DFT results

At the HSE06 level, BaSiTeO6 (#163) shows a calculated energy gap of 5.33 eV.
According to GW (G0W0@r²SCAN), BiMg2VO6 (#63) has a calculated energy gap of 5.40 eV.
According to HSE06, Ca2(BO3)Cl (#14) has a calculated energy gap of 6.33 eV.
According to HSE06, CaNiTa2N4 (#63) has a calculated energy gap of 0.00 eV.
At the GW (G0W0@r²SCAN) level, Bi2O2S (bismuth oxysulphide) (#139) shows a calculated energy gap of 1.58 eV.
According to HSE06, MgHf3Zr2N6 (#12) has a calculated energy gap of 0.00 eV.
At the HSE06 level, CaCuMg6O8 (#123) shows a calculated energy gap of 1.38 eV.
According to HSE06, Ba2LaS3 (#12) has a calculated energy gap of 0.00 eV.